otherwise clean Si(001)-2×1 with one Ge atom substituted at the nearest equivalent top-layer site that is not bonded to the site, reaction SiH2* → SiH* + H* (decomposition of an adsorbed fragment; the group's H moves to a surface Si atom that is bonded to its site) bridging neighbouring atoms of two dimers in one row (Si and Si), 2.36 nm² simulation cell
functional: RPBE//r²SCAN+rVV10
remark: r2SCAN+rVV10 missed its lab check on barriers; the reference surface relaxed to a lower form
reaction barrier: 0.79 eV
reverse reaction barrier: 0.78 eV

methylated amorphous SiO2 with 2.8 Si-CH3/nm² and 1.4 OH/nm² (model of SiOCH), reaction Ru(tmm)(CO)3 → Ru(tmm)(CO)2* + CO (Ru(tmm)(CO)3 = tricarbonyl(trimethylenemethane)ruthenium) at a full inhibitor layer of (dimethylamino)trimethylsilane (bound by SiMe3(NMe2) + H* → SiC3H9* + C2H7N; 0.7 per nm²), 1.45 nm² periodic slab model
functional: optB88-vdW//r²SCAN+rVV10
remark: not checked against measurements; one patch of a glass that a learned potential made; the slab may have a lower form
saddle-point energy relative to the isolated reactants: 1.09 eV
activation energy Ea referenced to the adsorbed state: 1.82 eV
ΔETS = ETS(with inhibitor) − ETS(without inhibitor), best site on each surface: 0.14 eV
ΔE_rxn (separated reactants → adsorbed products): 0.87 eV
overall energy change of reaction from isolated reactants to isolated products: 1.18 eV